First-principles data

At the detailed balance with unit sticking on optB88-vdW//rev-vdW-DF2 level, C$_2$H$_2$ on Ru(10$\bar{1}$5) (remark: the same calculation in rev-vdW-DF2 missed its lab check on binding energies) shows a log10 k$_{des}$(200 °C) in s⁻¹ of -16.2, a log10 k$_{des}$(300 °C) in s⁻¹ of -10.5 and a log10 k$_{des}$(400 °C) in s⁻¹ of -6.4.

At the detailed balance with unit sticking on r²SCAN+rVV10//rev-vdW-DF2 level, SiH3N(CH3)2 adsorbed on Mo(110) (remark: the same calculation in rev-vdW-DF2 missed its lab check on binding energies; some starts fell apart, so it may be short-lived) shows a log10 k$_{des}$(200 °C) in s⁻¹ of -16.5, a log10 k$_{des}$(300 °C) in s⁻¹ of -10.3 and a log10 k$_{des}$(400 °C) in s⁻¹ of -6.0.